Relaxed structures from a DFT study of a Ga vacancy near the interface of pseudomorphic In0.5Ga0.5As on InP(001)

They can include metastable forms and reference structures, such as a clean host or a free molecule. Learned potentials proposed many of the starting structures, and made any amorphous part.

A periodic cell (As56Ga23In72P40, charge -1), relaxed in r2SCAN:
191
Lattice="11.8138 0 0 0 11.8138 0 0 0 35.5036" pbc="T T T"
As 4.374 1.57 0.767
As 10.28 1.57 0.769
As 1.532 4.338 0.767
As 7.439 4.338 0.769
As 4.374 7.478 0.769
As 10.28 7.477 0.768
As 1.532 10.244 0.769
As 7.439 10.245 0.768
In 5.906 0 2.213
Ga 2.953 2.954 2.244
Ga 8.86 2.954 2.248
In 0 5.907 2.213
In 5.908 5.909 2.214
Ga 2.953 8.861 2.248
Ga 8.86 8.861 2.247
In 11.811 11.813 2.214
As 1.602 1.461 3.688
As 7.509 1.459 3.691
As 4.304 4.447 3.689
As 10.211 4.449 3.691
As 1.601 7.367 3.692
As 7.509 7.371 3.692
As 4.305 10.354 3.692
As 10.211 10.351 3.692
In 0 2.953 5.149
In 5.906 2.954 5.149
Ga 2.952 0.001 5.175
Ga 2.954 5.907 5.175
Ga 8.862 5.911 5.177
In 0 8.859 5.156
In 5.906 8.862 5.156
Ga 8.857 11.81 5.177
As 4.316 1.479 6.624
As 10.23 1.47 6.618
As 1.59 4.429 6.624
As 7.49 4.437 6.618
As 4.316 7.382 6.626
As 10.227 7.385 6.631
As 1.591 10.339 6.626
As 7.493 10.337 6.631
In 5.899 0 8.118
Ga 2.953 2.954 8.098
Ga 8.86 2.954 8.073
In 0.007 5.908 8.118
In 5.908 5.914 8.115
Ga 2.953 8.861 8.101
Ga 8.86 8.861 8.108
In 11.811 11.807 8.115
As 7.492 1.505 9.543
As 10.227 4.403 9.543
As 1.598 1.481 9.563
As 4.308 4.427 9.563
As 1.595 7.396 9.572
As 7.501 7.386 9.564
As 4.311 10.326 9.572
As 10.219 10.335 9.564
Ga 2.972 5.928 11.046
Ga 8.9 5.913 11.032
Ga 2.934 11.794 11.046
Ga 8.819 11.809 11.032
In 11.808 2.942 11.055
In 5.912 2.965 11.055
In 11.757 8.817 11.086
In 5.963 8.905 11.086
As 10.231 1.445 12.491
As 4.325 1.452 12.489
As 1.581 4.455 12.489
As 7.489 4.463 12.491
As 4.359 7.37 12.502
As 10.114 7.411 12.529
As 7.605 10.311 12.529
As 1.547 10.352 12.502
Ga 8.86 2.954 13.911
Ga 2.953 8.861 13.909
Ga 2.953 2.954 13.961
In 11.752 5.948 13.976
In 5.968 11.774 13.976
In 5.998 5.984 14.082
In 11.722 11.737 14.082
As 7.724 7.558 15.24
As 9.997 10.163 15.241
As 1.591 1.483 15.398
As 7.53 1.499 15.419
As 4.315 4.425 15.398
As 10.19 4.409 15.419
As 1.57 7.437 15.404
As 4.337 10.285 15.404
Ga 2.944 5.925 16.837
Ga 8.756 5.966 16.795
In 6.01 8.768 16.822
In 11.711 8.955 16.822
Ga 2.963 11.797 16.837
Ga 8.964 11.756 16.795
In 5.909 2.954 16.899
In 11.812 2.954 16.899
As 4.37 1.373 18.319
As 10.274 1.386 18.331
As 1.537 4.535 18.319
As 7.446 4.522 18.331
As 4.382 7.303 18.3
As 10.27 7.288 18.285
As 1.524 10.419 18.3
As 7.451 10.434 18.285
In 8.86 8.861 19.847
In 0.01 0.002 19.918
In 2.953 2.954 19.875
In 8.86 2.954 19.884
In 5.896 5.906 19.917
In 11.8 5.929 19.912
In 2.953 8.861 19.859
In 5.92 11.793 19.912
P 1.473 1.501 21.386
P 7.375 1.49 21.384
P 4.434 4.407 21.386
P 10.345 4.418 21.384
P 1.474 7.408 21.378
P 7.376 7.409 21.373
P 4.433 10.314 21.378
P 10.344 10.313 21.373
In 2.956 0 22.838
In 2.95 5.908 22.838
In 8.856 5.914 22.834
In 8.865 11.808 22.834
In 5.907 2.949 22.876
In -0.001 2.959 22.876
In -0.001 8.863 22.87
In 5.907 8.859 22.87
P 4.425 1.469 24.343
P 10.332 1.47 24.337
P 1.482 4.439 24.343
P 7.389 4.438 24.337
P 4.425 7.377 24.339
P 10.331 7.379 24.338
P 1.482 10.345 24.339
P 7.389 10.343 24.338
In 0 0.001 25.812
In 2.953 2.954 25.815
In 8.86 2.954 25.811
In 5.906 5.907 25.813
In 11.811 5.91 25.814
In 2.953 8.861 25.813
In 8.86 8.861 25.813
In 5.909 11.812 25.814
P 1.475 1.477 27.296
P 7.383 1.477 27.295
P 4.432 4.431 27.296
P 10.337 4.431 27.295
P 1.475 7.385 27.295
P 7.382 7.383 27.295
P 4.432 10.337 27.295
P 10.338 10.339 27.295
In 2.954 0 28.772
In 8.86 0.001 28.772
In -0.001 2.954 28.771
In 5.907 2.954 28.771
In 2.953 5.908 28.772
In 8.86 5.907 28.772
In 0 8.862 28.771
In 5.907 8.86 28.771
P 4.424 1.485 30.25
P 10.331 1.486 30.251
P 1.482 4.423 30.25
P 7.389 4.423 30.251
P 4.424 7.392 30.25
P 10.331 7.392 30.25
P 1.482 10.33 30.25
P 7.389 10.33 30.25
In 0 0.001 31.709
In 5.907 0 31.709
In 2.953 2.954 31.75
In 8.86 2.954 31.75
In 0 5.908 31.709
In 5.907 5.907 31.709
In 2.953 8.861 31.75
In 8.86 8.861 31.75
P 1.47 1.454 33.208
P 7.377 1.454 33.208
P 4.436 4.454 33.208
P 10.343 4.454 33.208
P 1.47 7.361 33.208
P 7.377 7.361 33.208
P 4.436 10.361 33.208
P 10.343 10.361 33.208
In 2.953 0 34.718
In 8.86 0.001 34.718
In -0.001 2.953 34.665
In 5.907 2.954 34.665
In 2.954 5.908 34.718
In 8.86 5.907 34.718
In 0 8.861 34.665
In 5.907 8.861 34.665

A periodic cell (As56Ga23In72P40, charge -1), relaxed in r2SCAN:
191
Lattice="11.8138 0 0 0 11.8138 0 0 0 35.5036" pbc="T T T"
As 4.374 1.561 0.769
As 10.282 1.561 0.771
As 1.532 4.33 0.771
As 7.441 4.33 0.769
As 4.374 7.47 0.771
As 10.283 7.464 0.769
As 1.533 10.237 0.768
As 7.438 10.234 0.773
In 5.905 5.896 2.216
In 11.809 5.891 2.223
Ga 8.856 8.839 2.25
In 5.9 11.801 2.22
In 11.81 11.799 2.219
Ga 2.949 2.94 2.251
Ga 8.857 2.939 2.251
Ga 2.948 8.85 2.251
As 1.598 1.445 3.697
As 7.505 1.445 3.694
As 4.304 4.431 3.69
As 10.207 4.426 3.7
As 7.508 7.345 3.701
As 1.597 7.355 3.696
As 4.297 10.339 3.698
As 10.206 10.331 3.688
In 5.902 2.939 5.157
In 11.804 2.928 5.164
Ga 2.953 5.89 5.174
Ga 8.851 5.874 5.196
In 5.904 8.845 5.154
In 11.797 8.836 5.161
Ga 2.942 11.794 5.189
Ga 8.851 11.784 5.174
As 10.217 1.431 6.627
As 4.316 1.458 6.629
As 1.586 4.414 6.619
As 4.322 7.362 6.62
As 10.202 7.366 6.637
As 1.565 10.32 6.634
As 7.484 10.324 6.634
As 7.493 4.384 6.654
Ga 2.949 2.937 8.086
Ga 8.852 2.871 8.123
In 5.917 5.898 8.117
In 11.8 5.88 8.103
Ga 2.942 8.836 8.076
Ga 8.826 8.836 8.114
In 5.909 11.811 8.13
In 11.781 11.775 8.144
As 4.316 4.399 9.548
As 10.213 4.368 9.533
As 1.587 7.374 9.533
As 4.285 10.325 9.543
As 1.582 1.47 9.552
As 7.504 7.361 9.591
As 10.2 10.27 9.601
As 7.509 1.399 9.658
In 11.789 2.917 11.042
Ga 2.927 5.879 10.983
Ga 8.962 5.892 11.041
In 5.837 8.823 11.023
Ga 2.928 11.804 11.021
In 5.935 2.981 11.062
In 11.779 8.754 11.079
Ga 8.866 11.671 11.168
As 10.209 1.442 12.533
As 4.302 1.493 12.463
As 1.571 4.434 12.472
As 7.489 4.512 12.51
As 4.246 7.346 12.462
As 10.107 7.426 12.54
As 1.526 10.372 12.467
As 7.341 10.169 12.693
Ga 8.787 2.948 13.907
Ga 3.011 3.041 13.912
In 11.802 6.007 13.87
Ga 2.916 8.901 13.875
In 5.82 0.03 14.004
In 6.095 6.244 14.016
In 11.793 11.804 14.068
As 7.809 8.343 14.535
As 10.232 4.425 15.341
As 4.418 4.553 15.328
As 10.082 10.27 15.296
As 7.508 1.488 15.423
As 1.632 1.579 15.388
As 1.594 7.443 15.387
As 4.214 10.353 15.425
In 6.09 8.889 16.573
In 5.89 2.981 16.825
Ga 3.019 5.976 16.793
In 11.781 8.977 16.773
Ga 8.96 11.806 16.821
Ga 2.915 0.058 16.857
In 0.042 3.004 16.897
Ga 9.15 5.604 17.136
As 4.506 7.39 18.183
As 4.378 1.421 18.313
As 10.304 1.437 18.325
As 1.593 4.598 18.297
As 10.314 7.359 18.308
As 1.526 10.45 18.318
As 7.455 10.45 18.263
As 7.418 4.491 18.369
In 3.036 8.891 19.788
In 0.014 0.031 19.92
In 5.936 0.009 19.879
In 8.895 2.943 19.926
In 2.968 2.994 19.863
In 0.052 5.951 19.921
In 5.901 5.994 19.901
In 8.83 8.904 19.859
P 1.534 7.461 21.346
P 1.489 1.534 21.375
P 7.38 1.501 21.39
P 4.459 4.455 21.36
P 10.374 4.455 21.377
P 7.393 7.434 21.388
P 4.458 10.347 21.361
P 10.35 10.336 21.367
In 2.973 0.026 22.82
In 8.875 0.01 22.84
In 2.971 5.939 22.826
In 8.882 5.937 22.839
In 0.032 8.89 22.847
In 0.02 2.983 22.873
In 5.919 2.988 22.863
In 5.915 8.895 22.87
P 4.441 1.496 24.327
P 10.347 1.492 24.33
P 1.503 4.467 24.332
P 7.407 4.462 24.331
P 4.44 7.402 24.334
P 10.363 7.408 24.324
P 1.502 10.371 24.326
P 7.402 10.362 24.343
In 0.015 0.019 25.806
In 5.917 0.024 25.809
In 2.967 2.973 25.807
In 8.872 2.971 25.808
In 0.014 5.929 25.809
In 5.92 5.927 25.809
In 2.964 8.882 25.808
In 8.88 8.876 25.809
P 1.489 1.494 27.288
P 7.395 1.494 27.291
P 4.446 4.447 27.289
P 10.352 4.447 27.287
P 1.489 7.402 27.291
P 7.399 7.398 27.289
P 4.443 10.356 27.289
P 10.354 10.355 27.289
In 2.961 0.012 28.77
In 8.87 0.011 28.769
In 0.009 2.965 28.767
In 5.915 2.966 28.77
In 2.963 5.919 28.769
In 8.87 5.916 28.77
In 0.009 8.873 28.77
In 5.917 8.873 28.765
P 4.434 1.494 30.247
P 10.341 1.494 30.246
P 1.492 4.431 30.246
P 7.399 4.43 30.249
P 4.435 7.401 30.245
P 10.341 7.4 30.247
P 1.491 10.339 30.248
P 7.399 10.338 30.246
In 0.003 0.004 31.71
In 5.912 0.003 31.708
In 2.958 2.958 31.75
In 0.005 5.91 31.708
In 5.911 5.911 31.709
In 2.959 8.863 31.748
In 8.864 8.863 31.75
In 8.865 2.955 31.75
P 1.475 1.455 33.206
P 7.383 1.453 33.208
P 4.441 4.455 33.207
P 10.349 4.453 33.206
P 1.476 7.361 33.206
P 7.382 7.361 33.207
P 4.441 10.361 33.206
P 10.347 10.36 33.208
In 0 2.948 34.669
In 5.907 2.949 34.668
In 2.953 5.902 34.721
In 8.861 5.9 34.718
In 0 8.854 34.668
In 5.906 8.856 34.668
In 2.953 11.809 34.718
In 8.859 11.807 34.724

A periodic cell (As56Ga23In72P40, charge -1), relaxed in r2SCAN:
191
Lattice="11.8138 0 0 0 11.8138 0 0 0 35.5036" pbc="T T T"
As 4.365 1.575 0.771
As 10.271 1.574 0.771
As 1.524 4.343 0.767
As 7.43 4.344 0.773
As 4.365 7.481 0.769
As 10.272 7.484 0.773
As 1.523 10.25 0.773
As 7.427 10.254 0.766
In 5.896 0.006 2.221
In 11.799 0.002 2.223
In 5.896 5.914 2.221
In 11.806 5.91 2.217
Ga 8.846 8.873 2.248
Ga 2.943 2.96 2.25
Ga 8.85 2.959 2.253
Ga 2.944 8.864 2.253
As 1.588 1.47 3.692
As 7.496 1.468 3.7
As 4.291 4.454 3.698
As 10.202 4.452 3.695
As 1.592 7.371 3.696
As 7.496 7.384 3.692
As 4.293 10.359 3.698
As 10.191 10.361 3.701
Ga 2.934 0.005 5.178
Ga 8.842 0.011 5.195
In 5.893 2.962 5.162
In 11.801 2.957 5.162
Ga 2.942 5.913 5.189
Ga 8.851 5.924 5.172
In 5.898 8.873 5.167
In 11.792 8.857 5.154
As 4.298 1.481 6.625
As 10.209 1.493 6.642
As 1.571 4.438 6.639
As 7.484 4.458 6.617
As 4.304 7.393 6.637
As 10.218 7.376 6.64
As 1.555 10.346 6.617
As 7.486 10.342 6.65
In 5.88 0.01 8.126
Ga 2.93 2.95 8.098
Ga 8.845 2.998 8.096
In 5.91 5.927 8.123
In 11.793 5.894 8.147
Ga 2.916 8.871 8.084
Ga 8.869 8.864 8.113
In 11.778 11.802 8.125
As 7.493 1.52 9.531
As 4.303 4.427 9.546
As 4.243 10.346 9.544
As 1.559 1.483 9.564
As 10.206 4.426 9.632
As 1.57 7.404 9.576
As 7.49 7.42 9.584
As 10.185 10.342 9.6
In 5.898 2.957 11.028
Ga 2.954 5.908 11.009
In 5.909 8.974 11.028
Ga 2.89 11.808 11.047
Ga 8.752 0.01 11.055
In 11.761 2.867 11.111
Ga 8.828 5.946 11.075
In 0.014 8.909 11.084
As 4.35 7.379 12.434
As 4.309 1.46 12.473
As 1.618 4.385 12.451
As 7.504 4.425 12.504
As 7.563 10.284 12.505
As 10.232 1.323 12.588
As 10.319 7.348 12.593
As 1.528 10.401 12.593
Ga 2.943 2.905 13.922
Ga 8.927 2.938 13.907
Ga 2.963 8.836 13.87
In 5.915 11.726 13.853
In 0.108 5.832 13.992
In 5.943 5.948 13.959
In 11.494 11.435 14.356
As 9.557 8.85 14.474
As 1.545 1.411 15.328
As 7.484 1.491 15.341
As 4.331 4.401 15.381
As 10.236 4.396 15.424
As 1.671 7.389 15.403
As 7.644 7.4 15.394
As 4.307 10.301 15.373
In 11.557 8.883 16.443
In 0.085 2.954 16.84
Ga 3.011 5.906 16.843
In 5.962 8.866 16.804
Ga 2.895 11.78 16.802
In 5.887 2.93 16.891
Ga 8.883 5.884 16.891
Ga 8.69 0.32 17.068
As 1.402 10.324 18.147
As 4.345 1.334 18.296
As 1.579 4.534 18.32
As 7.439 4.491 18.332
As 4.426 7.313 18.297
As 10.332 7.322 18.274
As 7.493 10.419 18.301
As 10.351 1.46 18.376
In 2.899 8.873 19.768
In 2.969 2.934 19.863
In 8.863 2.988 19.928
In 0.02 5.932 19.893
In 5.914 5.908 19.919
In 8.916 8.829 19.869
In 0.047 11.735 19.88
In 5.903 11.807 19.908
P 4.412 10.292 21.328
P 1.472 1.472 21.352
P 7.382 1.482 21.379
P 4.445 4.399 21.373
P 10.374 4.437 21.389
P 1.496 7.412 21.362
P 7.39 7.408 21.371
P 10.357 10.311 21.382
In 2.961 5.904 22.822
In 8.871 5.918 22.84
In 5.892 8.858 22.845
In 2.965 11.805 22.814
In 8.868 11.803 22.837
In 0.012 2.936 22.858
In 5.913 2.949 22.872
In 0.02 8.852 22.866
P 4.427 1.462 24.327
P 10.337 1.466 24.331
P 1.488 4.43 24.322
P 7.398 4.437 24.33
P 4.429 7.372 24.328
P 10.344 7.382 24.338
P 1.495 10.344 24.329
P 7.38 10.335 24.321
In 2.957 2.95 25.804
In 8.866 2.951 25.808
In 0.007 5.899 25.805
In 5.911 5.905 25.806
In 2.959 8.857 25.807
In 8.859 8.861 25.805
In 0.007 11.81 25.806
In 5.91 11.809 25.806
P 1.478 1.476 27.288
P 7.383 1.475 27.285
P 4.433 4.429 27.285
P 10.342 4.429 27.289
P 1.478 7.38 27.286
P 7.384 7.383 27.288
P 4.434 10.336 27.289
P 10.338 10.338 27.285
In 2.954 -0.001 28.768
In 8.861 0.001 28.768
In 0.002 2.952 28.768
In 5.907 2.952 28.766
In 2.955 5.905 28.768
In 8.862 5.906 28.768
In 5.908 8.859 28.768
In 11.813 8.858 28.764
P 4.423 1.486 30.245
P 10.33 1.486 30.247
P 1.481 4.423 30.247
P 7.387 4.423 30.244
P 4.423 7.392 30.246
P 10.33 7.393 30.246
P 1.479 10.329 30.243
P 7.388 10.331 30.246
In 5.904 0.002 31.709
In 11.811 0 31.708
In 2.951 2.954 31.75
In 8.857 2.956 31.749
In 5.905 5.908 31.708
In 11.811 5.908 31.709
In 2.949 8.862 31.747
In 8.858 8.862 31.749
P 1.465 1.456 33.206
P 7.372 1.458 33.205
P 4.432 4.456 33.206
P 10.338 4.457 33.207
P 1.465 7.364 33.206
P 7.373 7.364 33.207
P 4.429 10.364 33.205
P 10.338 10.364 33.207
In 2.946 0.003 34.722
In 8.854 0.005 34.718
In 5.901 2.957 34.669
In 11.807 2.955 34.668
In 2.948 5.911 34.718
In 8.854 5.911 34.722
In 5.899 8.864 34.666
In 11.808 8.863 34.669

A periodic cell (As56Ga23In72P40, net moment 1 μB), relaxed in r2SCAN:
191
Lattice="11.8138 0 0 0 11.8138 0 0 0 35.5036" pbc="T T T"
As 4.374 1.571 0.773
As 10.281 1.571 0.773
As 1.533 4.338 0.774
As 7.439 4.338 0.773
As 4.375 7.478 0.774
As 10.28 7.478 0.775
As 1.532 10.245 0.774
As 7.441 10.245 0.775
In 5.907 0.002 2.214
In 11.812 0 2.215
Ga 2.954 2.955 2.249
Ga 8.861 2.955 2.249
In 0.001 5.908 2.214
In 5.909 5.91 2.215
Ga 2.954 8.862 2.249
Ga 8.861 8.861 2.252
As 1.603 1.46 3.699
As 7.51 1.46 3.698
As 4.305 4.45 3.699
As 10.211 4.45 3.698
As 1.603 7.368 3.698
As 7.507 7.37 3.702
As 4.305 10.356 3.698
As 10.214 10.354 3.703
Ga 2.954 0 5.181
In 5.909 2.956 5.152
In 11.812 2.955 5.152
Ga 2.954 5.91 5.181
Ga 8.864 5.912 5.181
In 0.004 8.86 5.159
In 5.904 8.864 5.159
Ga 8.857 11.811 5.181
As 4.32 1.479 6.632
As 10.228 1.475 6.63
As 1.588 4.431 6.632
As 7.493 4.436 6.63
As 4.312 7.388 6.64
As 10.227 7.389 6.637
As 1.598 10.336 6.641
As 7.495 10.335 6.638
Ga 2.954 2.955 8.096
Ga 8.86 2.955 8.087
In 0.003 5.913 8.118
In 5.909 5.917 8.116
Ga 2.955 8.861 8.122
Ga 8.861 8.862 8.111
In 5.904 11.811 8.119
In 11.812 11.808 8.115
As 1.6 1.48 9.561
As 7.496 1.496 9.557
As 4.307 4.43 9.561
As 10.226 4.415 9.557
As 1.582 7.397 9.591
As 7.505 7.388 9.573
As 4.328 10.326 9.593
As 10.216 10.337 9.571
Ga 8.842 0.005 11.044
In 0.002 2.948 11.045
In 5.905 2.963 11.046
Ga 2.97 5.924 11.043
Ga 8.877 5.905 11.045
Ga 2.938 11.798 11.042
In 11.751 8.836 11.102
In 5.972 8.887 11.106
As 4.318 1.459 12.483
As 10.242 1.459 12.493
As 1.589 4.45 12.484
As 7.479 4.452 12.495
As 4.354 7.364 12.506
As 10.119 7.393 12.547
As 1.554 10.358 12.505
As 7.61 10.329 12.551
Ga 2.953 2.954 13.949
Ga 8.86 2.954 13.913
Ga 2.953 8.861 13.909
In 11.769 5.929 13.969
In 5.951 11.792 13.967
In 5.982 5.968 14.083
In 11.74 11.757 14.078
As 7.724 7.537 15.22
As 10.004 10.193 15.227
As 1.602 1.492 15.4
As 7.516 1.51 15.412
As 4.305 4.417 15.4
As 10.202 4.399 15.413
As 1.574 7.43 15.395
As 4.334 10.29 15.394
Ga 2.944 5.923 16.835
Ga 8.777 5.951 16.782
In 6.009 8.784 16.804
In 11.711 8.93 16.807
Ga 2.962 11.796 16.834
Ga 8.934 11.773 16.783
In 0.002 2.95 16.904
In 5.902 2.957 16.904
As 4.365 1.371 18.316
As 10.273 1.379 18.317
As 1.539 4.535 18.316
As 7.446 4.527 18.318
As 4.392 7.302 18.28
As 10.262 7.287 18.275
As 1.513 10.419 18.28
As 7.455 10.431 18.274
In 2.952 8.859 19.844
In 2.952 2.953 19.88
In 8.858 2.953 19.876
In 5.898 5.908 19.917
In 11.8 5.927 19.909
In 8.859 8.86 19.851
In 0.005 11.81 19.916
In 5.916 11.791 19.909
P 1.468 1.497 21.377
P 7.375 1.487 21.371
P 4.435 4.408 21.377
P 10.342 4.417 21.371
P 1.475 7.409 21.364
P 7.375 7.409 21.368
P 4.428 10.31 21.364
P 10.343 10.31 21.368
In 2.949 5.908 22.836
In 8.855 5.911 22.833
In 2.954 11.811 22.836
In 8.863 11.808 22.834
In 5.908 2.946 22.873
In 11.81 2.958 22.874
In 0.001 8.861 22.87
In 5.903 8.858 22.869
P 4.424 1.467 24.334
P 10.33 1.469 24.331
P 1.48 4.438 24.334
P 7.388 4.436 24.331
P 4.422 7.376 24.333
P 10.332 7.377 24.331
P 1.482 10.343 24.333
P 7.386 10.342 24.33
In -0.001 0.001 25.812
In 2.952 2.953 25.813
In 8.859 2.953 25.812
In 5.905 5.905 25.811
In 11.811 5.908 25.813
In 2.952 8.86 25.813
In 8.859 8.86 25.81
In 5.908 11.812 25.813
P 1.474 1.476 27.292
P 7.382 1.476 27.291
P 4.431 4.43 27.291
P 10.337 4.43 27.291
P 1.474 7.383 27.292
P 7.381 7.382 27.29
P 4.431 10.337 27.292
P 10.337 10.338 27.29
In 2.953 0 28.772
In 8.86 0 28.771
In -0.001 2.954 28.77
In 5.907 2.953 28.77
In 2.953 5.907 28.772
In 8.859 5.907 28.771
In 5.907 8.859 28.77
In 11.812 8.861 28.77
P 4.424 1.485 30.25
P 10.331 1.485 30.25
P 1.482 4.422 30.25
P 7.389 4.423 30.25
P 4.424 7.392 30.25
P 10.331 7.392 30.249
P 1.482 10.329 30.25
P 7.389 10.329 30.249
In 0 0 31.709
In 5.907 0 31.709
In 2.953 2.954 31.749
In 8.86 2.954 31.75
In 0 5.908 31.709
In 5.907 5.908 31.709
In 2.953 8.861 31.75
In 8.86 8.861 31.749
P 1.47 1.454 33.21
P 7.377 1.454 33.21
P 4.436 4.454 33.21
P 10.343 4.454 33.21
P 1.47 7.361 33.211
P 7.377 7.361 33.21
P 4.436 10.361 33.211
P 10.343 10.361 33.21
In 2.953 0.001 34.718
In 8.861 0.001 34.718
In 0 2.954 34.666
In 5.907 2.955 34.665
In 2.954 5.908 34.718
In 8.86 5.908 34.718
In -0.001 8.861 34.666
In 5.908 8.862 34.666

A periodic cell (As56Ga23In72P40, charge +1), relaxed in r2SCAN:
191
Lattice="11.8138 0 0 0 11.8138 0 0 0 35.5036" pbc="T T T"
As 4.39 1.542 0.781
As 10.296 1.544 0.774
As 1.548 4.308 0.777
As 7.458 4.308 0.78
As 10.3 7.44 0.783
As 4.39 7.452 0.774
As 1.551 10.215 0.78
As 7.454 10.215 0.78
Ga 2.963 2.917 2.249
In 0.013 5.861 2.224
In 5.92 5.876 2.207
Ga 8.875 8.82 2.246
In 0.012 11.782 2.208
In 5.917 11.778 2.218
Ga 8.875 2.915 2.251
Ga 2.973 8.826 2.252
As 1.619 1.411 3.704
As 7.533 1.411 3.707
As 4.323 4.409 3.693
As 10.238 4.382 3.719
As 1.624 7.323 3.701
As 7.529 7.318 3.702
As 4.326 10.309 3.715
As 10.233 10.308 3.694
In 5.918 2.906 5.135
In 0.027 8.822 5.145
In 0.011 2.868 5.178
Ga 2.973 5.856 5.171
Ga 8.884 5.853 5.17
In 5.937 8.813 5.157
Ga 8.879 11.748 5.174
Ga 2.963 11.762 5.184
As 4.34 1.425 6.626
As 1.607 4.372 6.624
As 7.527 4.359 6.627
As 4.332 7.343 6.636
As 10.244 7.343 6.622
As 10.271 1.332 6.673
As 1.608 10.28 6.657
As 7.53 10.279 6.657
Ga 8.871 2.824 8.043
Ga 2.965 2.89 8.07
In 5.919 5.843 8.069
In 0.055 5.903 8.074
Ga 2.969 8.811 8.115
Ga 8.933 8.827 8.105
In 5.92 11.761 8.102
In 11.812 11.639 8.224
As 10.284 4.31 9.466
As 4.346 4.354 9.531
As 1.605 1.423 9.552
As 7.542 1.385 9.584
As 1.602 7.362 9.588
As 7.511 7.38 9.562
As 4.342 10.289 9.586
As 10.291 10.086 9.771
Ga 8.61 5.545 10.671
In 0.046 2.902 11.046
In 5.902 2.866 11.008
Ga 2.972 5.84 10.952
Ga 8.923 11.727 11.046
Ga 2.931 11.754 11.02
In 5.904 8.812 11.096
In 11.742 8.408 11.397
As 4.274 1.455 12.482
As 10.222 1.462 12.489
As 7.462 4.436 12.482
As 1.572 4.48 12.458
As 4.252 7.367 12.482
As 1.525 10.29 12.457
As 7.457 10.377 12.58
In 11.756 6.306 13.519
Ga 2.932 3.003 13.901
Ga 8.913 3.018 13.912
Ga 2.928 8.921 13.94
As 8.945 8.88 13.918
In 0.012 0 13.955
In 5.867 0.091 14.048
In 5.894 5.986 13.95
As 10.278 4.667 15.169
As 1.538 7.448 15.339
As 1.566 1.568 15.389
As 7.502 1.623 15.404
As 4.298 4.458 15.387
As 7.46 7.554 15.43
As 4.261 10.381 15.427
As 10.14 10.401 15.467
Ga 2.912 0.083 16.847
In 11.78 3.14 16.772
Ga 2.907 5.965 16.791
Ga 8.901 5.989 16.767
Ga 8.796 0.135 16.883
In 5.884 3.039 16.923
In 11.805 8.882 16.897
In 5.843 8.985 16.965
As 4.35 1.439 18.321
As 10.282 1.527 18.254
As 1.523 4.594 18.296
As 7.46 4.635 18.271
As 4.319 7.336 18.3
As 10.253 7.341 18.321
As 1.5 10.503 18.305
As 7.436 10.52 18.353
In 11.782 0.101 19.896
In 2.931 3.015 19.873
In 8.846 3.039 19.862
In 5.895 5.976 19.907
In 11.801 5.959 19.928
In 2.919 8.919 19.874
In 8.851 8.92 19.893
In 5.878 0.07 19.957
P 1.455 1.557 21.37
P 7.374 1.573 21.367
P 4.431 4.466 21.357
P 10.332 4.463 21.378
P 1.454 7.458 21.376
P 7.361 7.462 21.374
P 4.411 10.361 21.377
P 10.337 10.393 21.359
In 2.932 0.048 22.843
In 8.846 0.057 22.839
In 2.946 5.954 22.837
In 8.845 5.957 22.844
In 5.894 3.01 22.879
In 11.799 3.001 22.884
In 5.888 8.908 22.885
In 11.799 8.921 22.874
P 4.419 1.51 24.326
P 10.326 1.508 24.336
P 1.48 4.478 24.329
P 7.383 4.479 24.335
P 4.418 7.413 24.335
P 10.326 7.423 24.326
P 1.474 10.384 24.337
P 7.382 10.388 24.327
In 5.898 0.035 25.816
In 11.804 0.033 25.822
In 2.947 2.986 25.816
In 8.852 2.987 25.82
In 5.899 5.94 25.822
In 11.807 5.944 25.812
In 2.945 8.892 25.819
In 8.851 8.896 25.815
P 1.476 1.501 27.292
P 7.381 1.5 27.292
P 4.431 4.453 27.293
P 10.34 4.457 27.289
P 1.474 7.407 27.292
P 7.383 7.41 27.292
P 4.431 10.362 27.291
P 10.336 10.36 27.293
In 2.95 0.017 28.776
In 8.856 0.017 28.776
In 5.904 2.97 28.775
In 11.811 2.972 28.774
In 2.95 5.923 28.776
In 8.858 5.925 28.774
In 5.904 8.879 28.775
In 11.81 8.877 28.775
P 4.429 1.493 30.252
P 10.336 1.492 30.252
P 1.487 4.43 30.253
P 7.394 4.431 30.251
P 4.429 7.399 30.252
P 10.336 7.4 30.252
P 1.486 10.337 30.252
P 7.394 10.337 30.254
In 0.002 0.001 31.713
In 5.909 0.003 31.712
In 0.002 5.91 31.711
In 5.91 5.909 31.712
In 2.956 2.955 31.753
In 8.862 2.955 31.751
In 2.955 8.862 31.752
In 8.864 8.862 31.754
P 1.48 1.446 33.214
P 7.386 1.446 33.214
P 4.446 4.446 33.215
P 10.352 4.447 33.212
P 1.479 7.353 33.214
P 7.387 7.352 33.215
P 4.445 10.354 33.213
P 10.353 10.351 33.218
In 0.005 2.941 34.665
In 5.912 2.939 34.669
In 2.958 5.892 34.72
In 8.866 5.89 34.719
In 0.007 8.843 34.673
In 5.913 8.848 34.665
In 2.959 11.799 34.72
In 8.864 11.798 34.72
